Simulation summary

Q: What does PBEsol on HSE06 geometries give for Ca on Ga's site next to S on N's site in wurtzite GaN (space group P63mc) (charge +1, spin 1/2, about Cs symmetry, nucleus: Ga with 4 N at 1.93 to 1.95 Å, 3.34 Å from the atom with the most spin)?
A: The nuclear quadrupole coupling constant (NQCC) of gallium-69 is -2.85 MHz and the Voronoi spin population of the atom is -0.001 electrons.